DFT results

Calculations on GaAlP₂(11-20) surface [P3m1] (9.7 Å thin film) with PBE yield a valence band maximum below the vacuum level of 5.62 eV.
Calculations on SiGeN₂O [Cc] with B3LYP yield a calculated bandgap energy of 5.35 eV.